First-principles data

Task: estimate the r²SCAN+rVV10 result for LaPtAl (space group No. 12).
Answer: D(E) averaged from about 0.2 eV below to about 0.2 eV above EF 0.541 states/eV per atom

Task: estimate the DFT-PBEsol result for Au3Cu3P2S8 (space group No. 1).
Answer: average electron effective mass 0.68 mₑ

Q: What does GW (G0W0@r²SCAN) give for HfGa2F8 (space group No. 12)?
A: The computed VBM–CBM gap is 7.4 eV.

Task: estimate the DFT-HSE06 result for MgZn5S3Te3 (space group No. 156).
Answer: computed Eg (direct) 1.169 eV

Task: estimate the r²SCAN+D3(BJ) result for CdI2-type silicon disulfide (space group No. 164) (sheared by +6.75% between the [0001] and [11-20] axes).
Answer: computed VBM–CBM gap 1.6 eV

Task: estimate the DFT-HSE06 result for Y6Ag4AlGa (space group No. 12) ((010)-plane biaxial strain: +0.8%).
Answer: D(E) averaged from about 0.4 eV below to about 0.4 eV above EF 0.598 states/eV per atom, energy difference ΔE with respect to the unstrained lattice 1.167 meV atom⁻¹ and mean in-plane normal stress in the tension-positive convention 0.889 GPa

Task: estimate the DFT-PBEsol result for In3GaSb4 (space group No. 121) (uniaxial strain ε = -2% along [110]).
Answer: energy difference ΔE with respect to the unstrained lattice 2.528 meV atom⁻¹ and σ (uniaxial, tension positive) -1.249 GPa

Task: estimate the DFT-r2SCAN result for Zr2HfPdSi4 (space group No. 6) (uniaxial strain ε = +1.2% along [100]).
Answer: volume per atom 17 Å³ per atom

Task: estimate the PET-OMat-S (machine-learned potential) result for Cr3RuAl4 (space group No. 123).
Answer: lowest zone-center optical phonon frequency (negative if imaginary) 110.1 cm⁻¹

Task: estimate the DFT-PBEsol result for CoPt3 (space group No. 139).
Answer: uniaxial magnetocrystalline anisotropy constant Ku (positive for easy axis) 8.422 MJ/m³, atomic orbital magnetic moment (most magnetic element) 0.015 μB, Poisson's ratio (Voigt–Reuss–Hill average) 0.329, longitudinal sound velocity vl (polycrystalline) 4.609 km s⁻¹, transverse wave speed cT in a polycrystalline solid 2.329 km s⁻¹ and Debye temperature ΘD from the average sound velocity 322.2 K
In experiments on CoPt3 (phase not stated), the magnetic anisotropy constant is 0.38 MJ/m³ (uniaxial perpendicular Ku, polycrystalline MBE film grown on silica at 300 C).

Task: estimate the DFT-r2SCAN result for Co3NiAl4 (space group No. 156).
Answer: magnetic moment 0.6 μB/atom

Q: What does LC-ωPBE give for Ge2H12B2N2 (space group No. 14) (at 4 GPa)?
A: The computed VBM–CBM gap is 9.6 eV.

Task: estimate the DFT-HSE06 result for Ba2SrO3 (space group No. 12) (C2 ordered phase).
Answer: formation energy -2.7 eV per atom

Q: What does PET-OMat-S (machine-learned potential) give for Rb3Cs3Cd6AsP5 (space group No. 157)?
A: The formation energy is -0.3 eV per atom.

Q: What does DFT-HSE06 give for Co3PtNi4 (space group No. 8)?
A: The computed VBM–CBM gap is 0.0 eV.

Task: estimate the DFT-HSE06 result for Rb2Sc2P2S (space group I4/mmm).
Answer: computed VBM–CBM gap 0.0 eV

Task: estimate the CHGNet 0.3.0+D3(BJ) (machine-learned potential) result for HoSCl (space group Pmmn).
Answer: lowest zone-center optical phonon frequency (negative if imaginary) 43.22 cm⁻¹

Q: What does DFT (LDA) give for Mn2IrO4 (space group Imma) (Imma order with 62% unlike pairs) (remark: not the ground state; doubtful: it includes the strain energy of another functional's geometry)?
A: The configurational energy (Cmmm ordering taken as zero) is 104.0 meV atom⁻¹.

Q: What does DFT-PBEsol give for MgGa2SnN4 (space group No. 25)?
A: The computed Eg (direct) is 0.471 eV.

Task: estimate the r²SCAN+D3(BJ) result for C2H9N11O8 (space group No. 15) (at 1 GPa) (remark: without LO-TO splitting).
Answer: top zone-centre optical mode 3615 cm⁻¹

Q: What does DFT-r2SCAN give for CaAuF5 (space group No. 2)?
A: The GH is 12.08 GPa, the VRH-averaged elastic modulus E is 30.67 GPa, the Poisson's ratio (Voigt–Reuss–Hill average) is 0.270, the longitudinal sound velocity vl (polycrystalline) is 2.873 km s⁻¹ and the transverse wave speed cT in a polycrystalline solid is 1.613 km s⁻¹.

Q: What does vdW-DF3-opt2 give for Zr10Cu4InGa (space group Cmmm)?
A: The computed VBM–CBM gap is 0.0 eV.

Task: estimate the rSCAN result for SrB2S4 (space group No. 148) ((0001) biaxial strain, ε∥ = +3%, ε⊥ = 0).
Answer: computed VBM–CBM gap 3.4 eV

Task: estimate the DFT-PBEsol result for gamma-trititanium pentoxide (space group No. 15) (sheared by +1.5% between the [010] and [100] axes) (remark: doubtful: the average over energy may be far from the value at the Fermi level itself, and can even change the other way).
Answer: D(E) averaged from about 0.4 eV below to about 0.4 eV above EF 0.705 states/eV per atom